{"compound": "SnSi₂Ge₃", "space_group": "Imm2, orthorhombic", "system": "+1% strain along [001], no Poisson relaxation", "method": "DFT (PBEsol)", "calculated minimum vertical band gap [eV]": 0.455}
{"compound": "Ba₂HfRuO₆", "space_group": "P4/mmm, tetragonal", "system": "biaxial ε∥ = +1.6%, (001) plane", "method": "DFT (r2SCAN)", "remark": "not the ground state", "lattice strain Δd/d0 of the (001) planes [%]": -1.080}
{"compound": "Zn₅S₄Se", "space_group": "R3m, rhombohedral", "method": "PET-OMat-S (machine-learned potential)", "E_form [eV/atom]": -0.79}
{"compound": "TlMn₇O₁₂", "space_group": "Im3̄, cubic", "method": "DFT (r2SCAN)", "largest atomic spin magnetic moment [Bohr magnetons]": 3.850}